Simulation summary

LAK on r2SCAN geometries gives a Ga atom (bonded to 4 O; 3.60 Å from the defect) at an O vacancy (charge 0; the missing O was bonded to 3 In; nearest metals In at 1.4 Å, In at 2.1 Å, In at 2.2 Å, Ga at 3.1 Å and Zn at 3.3 Å) in amorphous InGaZnO_x (In/Ga/Zn molar ratio 2/3/1) (remark: such values missed their lab check; a learned potential made the glass) a quadrupole coupling C_Q of ⁷¹Ga of -13.7 MHz.
HSE06 on r2SCAN geometries gives a Ga atom (bonded to 4 O; 3.93 Å from the defect) at interstitial H (charge -1; as a hydroxyl; nearest metals Zn at 2.3 Å, Ga at 2.4 Å, Ga at 2.5 Å, Zn at 2.6 Å and Ga at 3.3 Å) in amorphous ternary oxide containing gallium and zinc in a mole ratio of 2 to 1 (remark: such values missed their lab check; a learned potential made the glass; it may ionize in a larger cell; metals trap two of the electrons) a quadrupole coupling C_Q of ⁷¹Ga of -15.2 MHz.
LAK on r2SCAN geometries gives a Ga atom (bonded to 4 O at 1.85 to 1.88 Å) in amorphous InGaZnO_x (In/Ga/Zn molar ratio 1/4/1) (defect-free, melt-quenched sample 6) (remark: such values missed their lab check; a learned potential made the glass) a quadrupole coupling C_Q of ⁷¹Ga of 16.3 MHz.
LAK on r2SCAN geometries predicts that a Ga atom (with a share of the trapped electrons; neighbours O at 1.80, 1.83, 1.85 and 1.88 Å; nearest metal Ga at 2.90 Å; 2.29 Å from the defect) at an O vacancy (charge 0; the missing O was bonded to 4 Ga; nearest metals Ga at 2.0 Å, Ga at 2.1 Å, Ga at 2.3 Å, Ga at 2.3 Å and Ga at 3.1 Å) in am-Ga2O3 (remark: such values missed their lab check; a learned potential made the glass) has a quadrupole coupling C_Q of ⁷¹Ga of 14.4 MHz and a field-gradient asymmetry η of 0.76.
r2SCAN meta-GGA predicts that a Ga atom (with a share of the trapped electrons; neighbours O at 1.85, 1.94, 2.01 and 2.19 Å; nearest metal Ga at 2.49 Å; 1.51 Å from the defect) at an O vacancy (charge 0; the missing O was bonded to 3 Ga; nearest metals Ga at 1.5 Å, Ga at 1.5 Å, Ga at 2.0 Å, Ga at 3.2 Å and Zn at 3.3 Å) in amorphous ternary oxide containing gallium and zinc in a mole ratio of 5 to 1 (remark: such values missed their lab check; a learned potential made the glass) has a quadrupole coupling C_Q of ⁷¹Ga of -29.1 MHz and a field-gradient asymmetry η of 0.41.
LAK on r2SCAN geometries gives a Ga atom (bonded to 5 O; 3.74 Å from the defect) at an O vacancy (charge 0; the missing O was bonded to 3 In and 1 Ga; nearest metals Ga at 1.8 Å, In at 2.0 Å, In at 2.0 Å, In at 2.8 Å and In at 3.6 Å) in amorphous ternary oxide containing indium and gallium in a mole ratio of 1 to 2 (remark: such values missed their lab check; a learned potential made the glass) a quadrupole coupling C_Q of ⁷¹Ga of 19.1 MHz.
LAK on r2SCAN geometries gives a Ga atom (bonded to 4 O at 1.82 to 1.89 Å) (the 4th highest in coupling of 5 such) in amorphous ternary oxide containing indium and gallium in a mole ratio of 1 to 5 (defect-free, melt-quenched sample 6) (remark: such values missed their lab check; a learned potential made the glass) a quadrupole coupling C_Q of ⁷¹Ga of -15.2 MHz.
r2SCAN meta-GGA predicts that a Ga atom (neighbours O at 1.80, 1.83 and 1.87 Å; H at 1.64 Å; nearest metal Zn at 3.12 Å; 1.64 Å from the defect) at an O vacancy holding one H (charge +1; as H on metal; the missing O was bonded to 3 In and 1 Ga; nearest metals Ga at 1.9 Å, In at 2.3 Å, In at 2.5 Å, In at 2.8 Å and In at 3.5 Å) in amorphous InGaZnO_x (In/Ga/Zn molar ratio 10/1/1) (remark: such values missed their lab check; a learned potential made the glass) has a quadrupole coupling C_Q of ⁷¹Ga of -8.6 MHz and a field-gradient asymmetry η of 0.49.